HfO$_2$ [#29], defect pair of an Al-on-Hf substitution and a Mg-on-Hf substitution by PBE0 => binding energy E$_b$ (energy released on pairing) for (Al$_\text{Hf}$–Mg$_\text{Hf}$)$^{3-}$ from Al$_\text{Hf}^{-}$ + Mg$_\text{Hf}^{2-}$ -0.11 eV